First-principles data

subsurface interstitial O under the Si-terminated hexagonal MoSi₂(10-11) surface (oxygen overlayer of 5.6 atoms/nm² (4 per cell), most loosely bound atom at its most stable interstitial site within a depth of 2.15 Å, others left adsorbed) was studied in rev-vdW-DF2, where its vibrational wavenumber of O in the frozen host (lowest of its three modes) equals 359 cm⁻¹, its O local vibrational mode (LVM) frequency, middle of three, host frozen equals 420 cm⁻¹ and its largest of the three oxygen vibration frequencies in the rigid-lattice approximation equals 520 cm⁻¹.

Within rev-vdW-DF2, interstitial O in the Ru(10-10) subsurface (oxygen overlayer of 4.3 atoms/nm² (3 per cell), most loosely bound atom at its most stable interstitial site 2.15–4.3 Å deep, others left adsorbed) is found to have a vibrational wavenumber of O in the frozen host (lowest of its three modes) of 606 cm⁻¹, an O local vibrational mode (LVM) frequency, middle of three, host frozen of 631 cm⁻¹ and a largest of the three oxygen vibration frequencies in the rigid-lattice approximation of 709 cm⁻¹.

atomic oxygen adsorbed on the Co–Si-terminated (110) surface of CoSi₂ (weakest-bound O at 9.9 atoms/nm² (8/cell), most stable site, others still adsorbed) was studied in rev-vdW-DF2, where its vibrational wavenumber of O in the frozen host (lowest of its three modes) equals 214 cm⁻¹, its O local vibrational mode (LVM) frequency, middle of three, host frozen equals 610 cm⁻¹ and its largest of the three oxygen vibration frequencies in the rigid-lattice approximation equals 623 cm⁻¹.